DFT results

| Compound | Functional | Result |
|---|---|---|
| SiC (Ge knock-on, strain −2.5%) | PBEsol Born-Oppenheimer dynamics with relativistic knock-on kinematics | incident-electron energy threshold for knock-on damage 520 keV |
| AlAs (Tl knock-on, strain +2.5%) | VASP (LDA) | incident-electron energy threshold for knock-on damage 613 keV; Frenkel-pair formation energy E_FP 5.62 eV; return barrier E_b 0.104 eV; relaxation volume of the pair 0.472 Å3 |
| GaSb (Hg knock-on, strain −1.1%) | PBEsol Born-Oppenheimer dynamics with relativistic knock-on kinematics | incident-electron energy threshold for knock-on damage 317 keV |